rev-vdW-DF2 predicts that Al(C2H5)2I on Al-terminated θ-CuAl2(001) (remark: this method missed its lab check on binding energies) has a harmonic free energy of adsorption at 10 Pa (200 °C) of -0.20 eV, a harmonic free energy of adsorption at 10 Pa (300 °C) of 0.08 eV and a harmonic free energy of adsorption at 10 Pa (400 °C) of 0.35 eV.

ωB97M(2) with measured sublimation enthalpies gives the reaction Ru(EtCp)2(g) + 5 H2(g) → Ru(s) + 7 C2H4(g) (remark: the same calculation in ωB97M-V missed its lab check) a reaction enthalpy at 298 K of 3.26 eV.

r2SCAN+rVV10 predicts that the reaction O(surface) + 2 HCl(g) → 2 Cl(surface) + H2O(g) on initially bare bixbyite In2O3(111) surface after replacement of 6.8 O/nm² with Cl (2 Cl per O replaced) (lateral cell area of 1.78 nm²) (remark: not checked against measurements; a rebuilt layer, which a real surface needn't reach) has a mean reaction energy (from zero up to this coverage) of -1.64 eV and a mean reaction energy (from 5.1 per nm² up to this coverage) of -0.70 eV.

r2SCAN+rVV10 predicts that the etch step (*Ge)2GeF2 + HCl(g) → (*Ge)GeClF2 + *GeH (HCl breaking the Ge-Ge back bond; once the site has reacted with 1 HF) on Ge(100)-(2×1):H with one H per dimer atom (periodic slab with a lateral area of 1.28 nm²) has a length of the new Ge-Cl bond in the product of 2.15 Å and a length of the new Ge-H bond in the product of 1.55 Å.